1. β-silicon nitride, Gd_Si center: DD-RSH-CAM (remark: this charge state isn't settled) nearest-neighbour Gd–N distance, charge state -1 2.13 Å, Δr(Gd) from the lattice site, q = -1 0.17 Å